Calculations on AlGaN2 in #123 with PBEsol yield a length of lattice vector a of 2.926 Å, a lattice parameter c of 4.142 Å, a D_calc of 5.840 g cm⁻³ and an average nearest-neighbour interatomic distance of 2.069 Å.
Calculations on Hf3MoN2 in #44 with PBE yield a computed bandgap of 0.0 eV.
Calculations on Fe6Co2PtNi3 in #6 ((001) biaxial strain, ε = +2.4%) with PBEsol yield a net magnetization of 1.8 Bohr magnetons per atom.
Calculations on W2S3Se in #31 with LDA (remark: doubtful: it includes the strain energy of another functional's geometry) yield an E − E(Pmm2 ordering) of -2.215 meV atom⁻¹.
Calculations on TiVCo2Si2 in Pmc21 with vdW-DF-cx (remark: doubtful: it includes the strain energy of another functional's geometry) yield a formation enthalpy of -0.7 eV/atom.
With r²SCAN, we obtain for Ru2NiSi6 in #139 a D_calc of 5.577 g cm⁻³, an average nearest-neighbour interatomic distance of 2.381 Å, a length of lattice vector a of 3.796 Å, a lattice parameter c of 17.74 Å and an average Ru-site bond length (8 nearest neighbors) of 2.446 Å.
With PBE, we obtain for In2GaAl3P6 in #156 a bulk modulus B of 72 GPa.
With rVV10, we obtain for TaSTe in P-6m2 a lowest zone-center optical phonon frequency (negative if imaginary) of 18.60 cm^-1.